DFT results

Crystal	Space group	System	Method	Remark	Theoretical Eg [eV]
ReW3O12	Im-3m	on the lattice of U3ReO12	HSE06	-	0.00
LaCoIr	Imma	at 20 GPa	LDA	-	0.00
HgTl2PbBr4	C2/m	-1.5% biaxial strain in the (100) plane, other dimensions held	HSE06	-	2.23
SnPt2S2Se4	P3m1	+1.5% uniaxial strain along [0001], other dimensions held	r2SCAN+D3(BJ)	doubtful: the gap is so narrow that the bands may be crossed or inverted	0.04